Calculated properties

| formula | space group | system | measured | method | remark | result |
|---|---|---|---|---|---|---|
| Si7C | Amm2 | -3.6% biaxial strain in the (001) plane, other dimensions held | - | PBEsol | - | density of states within about 0.2 eV of the Fermi level 0.110 states/eV per atom |
| LaPt$_{2}$GeGa | Pmm2 | lattice parameters set to LaPt$_{2}$GeSi values | - | MS2 | - | density of states within about 0.2 eV of the Fermi level 0.528 states/eV per atom |
| SbFeNAs | R3m | - | - | PBE+D3(BJ) | doubtful | density of states within about 0.2 eV of the Fermi level 0.575 states/eV per atom; mean Fermi velocity 5.882 10⁵ m/s |
| hcp Ni | - | - | Ni (Fm-3m): Young's modulus = 215 GPa (99% Ni); Ni (fcc, Fm-3m): shear modulus = 76 GPa, ordered moment = 0.6 μB (for Ni, 0 K, neutron diffraction) | PBE | - | density of states within about 0.2 eV of the Fermi level 2.075 states/eV per atom; mean Fermi velocity 2.069 10⁵ m/s; spin polarisation near the Fermi level -83.81 %; shear modulus (Hill average) 74.68 GPa; Young's modulus (Hill average) 198.6 GPa; largest spin moment on one atom 0.653 μB |
| TiNbO$_{4}$ | I$\bar{4}$m2 | uniaxially strained by +0.8% along [110] | - | WC | - | density of states within about 0.2 eV of the Fermi level 0.636 states/eV per atom; spin polarisation near the Fermi level 43.12 %; largest spin moment on one atom 0.332 μB; energy relative to the unstrained cell 0.476 meV/atom; uniaxial stress, positive in tension 1.046 GPa |
| V3S4Se2 | P-3m1 | +1% uniaxial strain along [11-20] | - | PBE+D3(BJ) | doubtful | density of states within about 0.2 eV of the Fermi level 0.646 states/eV per atom |
| ordered NiGe$_{0.25}$Si$_{0.75}$ | Amm2 | biaxially strained by +1.5% in the (001) plane | - | MS2 | - | density of states within about 0.2 eV of the Fermi level 0.278 states/eV per atom |
| TaPtS$_{4}$ | P2/m | external pressure of 1.5 GPa | - | r2SCAN | - | density of states within about 0.2 eV of the Fermi level 0.534 states/eV per atom |
| CoAg$_{2}$Cu | R3m | uniaxially strained by -3% along [0001] | - | LDA | - | density of states within about 0.2 eV of the Fermi level 0.791 states/eV per atom; mean Fermi velocity 3.785 10⁵ m/s; spin polarisation near the Fermi level -62.23 %; largest spin moment on one atom 1.522 μB; energy relative to the unstrained cell 8.444 meV/atom; uniaxial stress, positive in tension -6.757 GPa |
| B2 TiCu | Pm$\bar{3}$m | - | - | PBEsol | - | density of states within about 0.2 eV of the Fermi level 0.868 states/eV per atom; mean Fermi velocity 2.827 10⁵ m/s; spin polarisation near the Fermi level -2.54 %; largest spin moment on one atom 0.575 μB |
| ScC | Fm$\bar{3}$m | lattice parameters set to NbC values | - | PBE | - | density of states within about 0.2 eV of the Fermi level 0.621 states/eV per atom; mean Fermi velocity 6.188 10⁵ m/s |
| Ni$_{3}$In$_{2}$PBr | R3m | biaxially strained by +2% in the (0001) plane | - | PBEsol | - | density of states within about 0.2 eV of the Fermi level 0.451 states/eV per atom; energy relative to the unstrained cell 5.359 meV/atom; mean in-plane stress, positive in tension 2.674 GPa |
| Mo | - | - | - | PBEsol | - | density of states within about 0.2 eV of the Fermi level 0.618 states/eV per atom; mean Fermi velocity 8.009 10⁵ m/s |
| alpha-Sc | - | - | - | LDA | - | density of states within about 0.2 eV of the Fermi level 1.872 states/eV per atom |
| Cs2AuF4 | I4/mmm | -1.2% biaxial strain in the (001) plane | - | PBEsol | - | density of states within about 0.2 eV of the Fermi level 0.382 states/eV per atom; energy relative to the unstrained cell 1.510 meV/atom; mean in-plane stress, positive in tension -0.474 GPa |
| Ti3Nb2N5 | R-3m | - | - | r2SCAN | - | density of states within about 0.2 eV of the Fermi level 0.394 states/eV per atom |